First-principles data

PrBr2 [I4/mmm] by rev-vdW-DF2 (remark: 4f levels left out) → theoretical bandgap 0.00 eV
Rb2ZrAs2 [P42/mcm] by HSE06 → theoretical bandgap 1.12 eV